Simulation summary

formula & space group & system & functional & remark & formation enthalpy [eV atom⁻¹] \\
\hline
trigonal Be₂HgS₂Te & P3m1 & - & r²SCAN & - & -0.55 \\
tetragonal Al₄CuIr₃ & I4/mmm & 50% unlike-species pairs, I4/mmm ordering & OFR2 & doubtful: it includes the strain energy of another functional's geometry & -0.78 \\
triclinic C₁₀H₇Cl₂NO₃S & P-1 & - & r²SCAN+D3(BJ) & - & -0.29 \\
cubic AlIrLiV & F-43m & - & optB86b-vdW & - & -0.59 \\